DFT results

DFT-PBEsol gives the (112̄0) surface plane of trigonal InGaAsSb in #156 (film 8.6 angstroms in thickness) a surface energy σ of 0.32 J/m^2. DFT (LDA) gives the (100) surface plane of tetragonal ZrO₂ (film 9.1 angstroms in thickness) (remark: doubtful: it includes the strain energy of another functional's geometry) a surface energy σ of 1.94 J/m^2. In the lab, ZrO2 (tetragonal, P42/nmc) shows a mean surface energy of 0.9 J/m² (nanostructure, surface enthalpy, nanocrystalline samples, area from XRD crystallite size, oxide melt solution calorimetry). DFT-PBE gives the (11-20) surface of GaAlNAs in P3m1 (3.6 Å film) a surface energy σ of 0.03 J/m^2. r2SCAN+rVV10 predicts that the (001) surface plane of monoclinic TiGeSi in #15 (film 8.6 angstroms in thickness) (remark: doubtful: it includes the strain energy of another functional's geometry) has a surface energy σ of 2.02 J/m^2. DFT (r2SCAN) gives the (11-20) surface of AlH3 in R-3c (4.4 Å film) (remark: doubtful: it includes the strain energy of another functional's geometry) a surface energy σ of 0.68 J/m^2. MACE-MPA-0 (machine-learned potential) predicts that the (100) surface plane of tetragonal Ni₃Fe intermetallic in #139 (film 5.2 angstroms in thickness) has a surface energy σ of 2.43 J/m^2. PET-MAD-S 1.6 (machine-learned potential) predicts that the (100) surface plane of orthorhombic HfTiN (hafnium titanium nitride) in #31 (film 7.8 angstroms in thickness) has a surface energy σ of 2.59 J/m^2. SevenNet-0 (machine-learned potential) gives the (100) surface plane of orthorhombic VWN₂ (vanadium tungsten nitride) in #44 (film 7.1 angstroms in thickness) a surface energy σ of 1.83 J/m^2. DFT-PBEsol gives the (001) surface of GeTe in Pnma (6.4 Å film) (remark: doubtful: it includes the strain energy of another functional's geometry) a surface energy σ of 0.41 J/m^2. DFT-PBE gives the (100) surface plane of orthorhombic Cu₃BrI₂ in #44 (film 6.3 angstroms in thickness) a surface energy σ of 0.00 J/m^2. DFT-PBEsol gives the (101̄0) surface plane of hcp Hf (film 8.2 angstroms in thickness) a surface energy σ of 2.02 J/m^2. DFT-PBE gives the (11-20) surface of LiMnS2 in R-3m (7.0 Å film) (remark: not the ground state) a surface energy σ of 0.50 J/m^2. rev-vdW-DF2 predicts that the (110) surface plane of tetragonal CuScSe₂ (copper scandium selenide) in #122 (film 6.0 angstroms in thickness) (remark: doubtful: it includes the strain energy of another functional's geometry) has a surface energy σ of 0.51 J/m^2. DFT (r2SCAN) gives the (100) surface of TiNbCu2 in P2/m (9.6 Å film) (remark: doubtful: it includes the strain energy of another functional's geometry) a surface energy σ of 2.24 J/m^2. DFT-PBE predicts that the (112̄0) surface plane of rhombohedral CoNiSi₄ (cobalt nickel silicide) in #166 (film 7.6 angstroms in thickness) has a surface energy σ of 1.47 J/m^2. MACE-MPA-0 (machine-learned potential) gives the (010) surface plane of orthorhombic TaMo intermetallic in #65 (film 9.3 angstroms in thickness) a surface energy σ of 2.70 J/m^2.